Calculated properties

* α-cristobalite SiO2(101) with 4.9 single silanols per nm², reaction O-H* + Ti(OtBu)4 → O-Ti(OtBu)3* + tBuOH (first ligand exchange), 1.63 nm² cell: HSE06-D3(BJ)//r2SCAN+rVV10 (remark: r2SCAN+rVV10 missed its lab check on barriers) activation energy E<sub>a</sub> measured from the adsorbed state 0.55 eV, E<sub>TS</sub> relative to the separated reactants -0.79 eV, E<sub>a</sub>,rev (from adsorbed products) 0.18 eV, overall activation energy (maximum energy increase from any state to any later state, including desorption) 0.55 eV
* SiCl<sub>4</sub>* dissociation to SiCl<sub>3</sub>* + Cl* over Cl-precovered (4.8 nm⁻²), Si-terminated tetragonal WSi<sub>2</sub>(112), supercell area of 1.24 nm²: harmonic transition-state theory on RPBE//rev-vdW-DF2 (remark: the surface itself rearranges; the layer rearranges into a higher form than its reference, and a lower one may exist; the barrier may be too high, as the path starts above the reactants' lowest state) log10 of the reverse rate coefficient in s⁻¹ per surface site at 300 °C, for unit coverages of the reacting species -2.0
* molybdenite (MoS<sub>2</sub>) (space group P6<sub>3</sub>/mmc), interstitial H atom, total magnetic moment 1 μB for q = 0 and 0 μB for q = -1: DD-r2SCAN (remark: such barriers missed their lab check, and real ones can be far lower) nonradiative electron capture barrier in the Marcus approximation, charge state 0 before capture 0.06 eV
* clean (10-10)-oriented AlN surface, Cl atom (bonded to Cl) of intact adsorbed Cl2, at a coverage of 1.08/nm²: r2SCAN on r2SCAN+rVV10 geometries (remark: at best metastable, as a reacted form is lower) ground-state Bader charge of Cl -0.28 e, Bader charge on Cl in the core-hole state, including the charge of the hole 0.19 e, ΔN<sub>Bader</sub> of the adsorbate (core-hole state minus ground state, overestimates charge transfer) 0.52
* LaAlO<sub>3</sub> (amorphous), reaction Al-O + H2O → Al-OH + H-O of one molecule with one Al-O bond, at one 1.76 Å bond picked for a low transition state and for a low product, with the attacked Al bonded to 4 O, and the leaving O to 2 Al and 1 La at angles of 95° and 121° to the bond: PBE0-D3(BJ) on r2SCAN+rVV10 geometries (remark: barely checked against measurements; a learned potential made the glass; other bonds change too; probably about 0.2 eV too low, to judge by coupled cluster on molecules; the search is unsure in glasses with a metal; includes the molecule's move from another atom, where it may react more easily; next to no barrier is left with zero-point energy; the attacked bond doesn't fully break) energy barrier relative to the most stable pre-reaction complex at the bond 0.08 eV
* orthorhombic (Pca2_1) Hf<sub>0.5</sub>Zr<sub>0.5</sub>O<sub>2</sub>(001) ferroelectric capacitor with O-terminated IrO<sub>2</sub>(100) electrodes at zero bias, 8 cation planes thick, ordered alloy, rutile IrO2 strained to fit the film, abrupt single-domain model, polarization counted from cubic fluorite, with 1/2 O removed for each outermost cation at its top interface, polarized away from the top interface, at the interface that the polarization points toward: r2SCAN+rVV10 (remark: not checked against measurements; the film reconstructed here) areal density of O(film)–Ir(electrode) contacts 7.6 per nm², minimum distance between O in the film and Ir in the electrode 1.91 Å, average O(film)–Ir(electrode) contact distance 2.03 Å, areal density of Hf(film)–O(electrode) contacts 5.0 per nm², minimum distance between Hf in the film and O in the electrode 2.02 Å, average Hf(film)–O(electrode) contact distance 2.11 Å
* wurtzite ZnO (space group P63mc), N on O's site, charge +1, 2 unpaired electrons, no free-carrier scattering, 1e20 defects/cm³, averaged over directions: PBEsol (partly with r2SCAN force constants) + T-matrix and Boltzmann transport (remark: the same calculation in r2SCAN missed its lab check on dopants that give free carriers; the defect's scattering is probably a little low; leaves out scattering by the defect's spin or reorientation; from a small supercell, whose images affect the defect strongly; sensitive to a small gap between the defect's levels) phonon thermal conductivity at 200 K 51.8 W m⁻¹ K⁻¹, phonon thermal conductivity at 400 K 25.6 W m⁻¹ K⁻¹, phonon thermal conductivity at 600 K 16.3 W m⁻¹ K⁻¹
* H transfer from adsorbed CH<sub>3</sub>CH<sub>2</sub>CH<sub>2</sub>CH<sub>2</sub> to the Si/Ti-terminated C54-TiSi<sub>2</sub>(131) surface (unit cell with a < b < c) to give CH<sub>3</sub>CH<sub>2</sub>CH<sub>2</sub>CH* and H*: harmonic transition-state theory on RPBE//rev-vdW-DF2 log10 of the forward rate coefficient in s⁻¹ at 200 °C 5.6, log10 of the forward rate coefficient in s⁻¹ at 300 °C 6.9, log10 of the forward rate coefficient in s⁻¹ at 400 °C 7.9, log10 of the reverse rate coefficient in s⁻¹ per surface site at 300 °C, for unit coverages of the reacting species 6.6
* C in an interstitial site at the coincidence boundary between TiSi<sub>2</sub>(001) (C54 phase) and TiN(111) (N-terminated), interfacial area of 1.38 nm² per solute, 7:19 surface-cell matching, rotated 4.2°, strains of -3.1% and -3.6% applied to TiN, a the shortest and c the longest lattice axis: DFT-PBEsol (remark: the same calculation in r2SCAN missed its lab check; an idealized interface, with no sites tried inside the TiN; may depend strongly on the coverage; the conductor would break within itself first; the fracture surfaces are metastable) change in ideal work of separation per segregant atom, Rice-Wang thermodynamic model, segregant on the TiN fracture surface (negative if embrittling) -1.41 eV
* amorphous gallium zinc oxide with an atomic Ga:Zn ratio of 1:2, O atom (bonded to 1 Ga and 2 Zn at 1.82 to 1.99 Å), melt-quench model no. 6, without defects: HSE06 on r2SCAN geometries (remark: such values missed their lab check; a learned potential made the glass) NQCC C_Q for ¹⁷O 4.52 MHz
* monoclinic ZrO<sub>2</sub> (space group P2<sub>1</sub>/c), C substitutional on O, 4-fold Zr-coordinated O site, mean distance 2.21 Å, total magnetic moment 1 μB for q = +1 and 0 μB for q = 0, metastable configuration for q = +1: DFT-HSE06 (remark: one charge is never the lowest (negative U); such barriers missed their lab check, and real ones can be far lower) classical activation energy for electron capture at charge +1, from the CC diagram 0.43 eV, nonradiative electron capture barrier in the Marcus approximation, charge state +1 before capture 0.32 eV
* ligand exchange reaction [Zr(OH)<sub>2</sub>(H<sub>2</sub>O)<sub>6</sub>]²⁺ + C<sub>6</sub>H<sub>6</sub>O → [Zr(C<sub>6</sub>H<sub>5</sub>O)(OH)(H<sub>2</sub>O)<sub>6</sub>]²⁺ + H<sub>2</sub>O in water, ligand, in any protonation state: phenolate: r2SCAN-D4/SMD//B3LYP-D4 with 12 explicit outer waters (remark: not checked against measurements, and ωB97M-V/SMD's mean absolute error on binding constants is 2.5 log units) decadic logarithm of K<sub>eq</sub> at 25 °C 0.8
* zinc-blende Si<sub>0.5</sub>Ge<sub>0.5</sub>, P–B defect pair (P<sub>Ge</sub>–B<sub>Ge</sub>), an ordered alloy, charge 0, Cs symmetry, local vibrational mode: the highest of 10: RPBE at r2SCAN's lattice vibrational wavenumber in the harmonic approximation using a cell with 64 sites and a single k point 627 cm⁻¹
* exchange reaction SiHCl(CH<sub>3</sub>)<sub>2</sub>(g) + BH<sub>3</sub>(g) → SiH<sub>2</sub>ClCH<sub>3</sub>(g) + BH<sub>2</sub>CH<sub>3</sub>(g): ωB97M-V//ωB97X-D3(BJ) ratio of the Eckart tunneling-corrected to the uncorrected rate constant for the highest TS at 100 °C 1, ratio of the Eckart tunneling-corrected to the uncorrected rate constant for the highest TS at 200 °C 1, ratio of the Eckart tunneling-corrected to the uncorrected rate constant for the highest TS at 300 °C 1, ratio of the Eckart tunneling-corrected to the uncorrected rate constant for the highest TS at 400 °C 1
* amorphous 3:2:1 indium-gallium-zinc oxide, O atom (bonded to 3 In at 2.08 to 2.27 Å), melt-quench model no. 7, without defects: DFT-r2SCAN (remark: such values missed their lab check; a learned potential made the glass) NQCC C_Q for ¹⁷O 4.12 MHz, EFG asymmetry parameter η 0.52
* hydrogen interstitial (H_i) in amorphous In-Si oxide with In:Si = 5:1, independent structural model 2 with 155 atoms: r2SCAN + transition-state theory (remark: a learned potential made the glass; the activation energy is too high, to judge by measurements on In-Ga-Zn oxides) E<sub>a</sub> from an Arrhenius fit of the defect diffusivity over 100–400 °C, charge state +1 1.09 eV, log10 of the pre-exponential factor of the diffusion coefficient in cm²/s, q = +1, from 100 to 400 °C -2.4
* Zn at the Σ9 (114)[1-10] symmetric tilt boundary in body-centred cubic W, substitutional at W site, 4.69 solute atoms/nm²: DFT-r2SCAN minimum Zn-W internuclear distance 2.57 Å, Bader charge of the Zn solute -0.35 e, GB expansion along the plane normal, referenced to the clean GB -0.30 Å
* the reaction cyclo[C(CH3)CH2CH2CH2CH2]* → cyclo[C(CH3)CH2CH2CH2CH]* + H* on Si-terminated HfSi(210) (axes b < c < a): optB88-vdW//rev-vdW-DF2 (remark: the same calculation in rev-vdW-DF2 missed its lab check) transition-state energy relative to the adsorbed reactant 0.45 eV
* monoclinic HfO2 (space group P21/c), Ca on Hf's site next to S on O's site, charge +1, spin 1/2, on the O site with 3 Hf at a mean 2.08 Å, about C1 symmetry, nucleus: S with 1 O at 1.64 Å, 2 Hf at 2.50 to 2.60 Å and 1 Ca at 2.68 Å, part of the defect and with the most spin: r2SCAN on HSE06 geometries (remark: this charge is never the stable one; the isotropic part lacks core polarization) isotropic component of the sulfur-33 hyperfine interaction 195 MHz, b(³³S) [A∥ = a + 2b] 49.8 MHz
* H-terminated Ge(100)-(2×1) (one H per dimer atom), etch step (*Ge)Ge(OH)3 + H2O(g) → *GeH + Ge(OH)4(g) (H2O breaking the last Ge-Ge back bond; once the site has reacted with 2 H2O), cell area 1.28 nm²: RPBE//r2SCAN+rVV10 (remark: not checked against measurements) adsorption energy of the pre-reaction complex (negative if exothermic) -0.17 eV
* the reaction BH3* → BH2* + H* on Mo(110) precovered with 10.7 O per nm², 1.12 nm² cell: r2SCAN+rVV10//rev-vdW-DF2 (remark: the same calculation in rev-vdW-DF2 missed its lab check on clean surfaces' barriers; the layer rearranges into a higher form than its reference, and a lower one may exist; the layer rearranges into a lower form than its reference; the layer has a lower arrangement that the search missed) reverse reaction barrier with respect to separately adsorbed products 0.35 eV
* 4H-SiC (space group P63mc), Cl on C's site next to Sc on Si's site, 4H polytype, charge +1, spin 1/2, on the quasi-cubic site of C and the quasi-cubic site of Si, about Cs symmetry, nucleus: Sc with 4 C at 2.06 to 2.36 Å and 1 Cl at 2.49 Å, part of the defect, 4.11 Å from the atom with the most spin: DD-PBE0 on HSE06 geometries N↑ − N↓ in the atom's Voronoi cell 0.003 electrons
* the aqueous cleavage of the Si-Cl bond of Si(SiH3)3-Cl (a cluster model of silicon after a halogen's etch) by HF, 3 further explicit waters, etchant at 1 mol/L, associative path: r2SCAN-D4/SMD//B3LYP-D4 (remark: this method missed its lab check) activation free energy ΔG‡ from the isolated reactants to TS1 at 25 °C (H transfer with formation of the Si-F bond) 28.6 kJ mol⁻¹, free energy ΔG of the reaction intermediate referenced to infinitely separated reactants (adduct, 25 °C) 16.2 kJ mol⁻¹, G<sub>rel</sub> of the product complex (25 °C, reference: infinitely separated reactants) -2.8 kJ mol⁻¹
* Cu (space group Fm-3m), cleavage fracture on a (111) plane decorated with Bi_Cu substitutional defects, Bi coverage 2.01 atoms nm⁻² or 1 per 9 primitive 1×1 cells, no net cell charge, cleavage through a 2.06 Å interlayer gap: DFT-r2SCAN cohesive stress at a rigid separation of 0.25 Å 15.4 GPa, cohesive stress at a rigid separation of 0.45 Å 18.2 GPa, cohesive stress at a rigid separation of 0.65 Å 17.3 GPa, cohesive stress at a rigid separation of 0.9 Å 14.5 GPa, cohesive stress at a rigid separation of 1.4 Å 8.59 GPa, cohesive stress at a rigid separation of 2.2 Å 3.06 GPa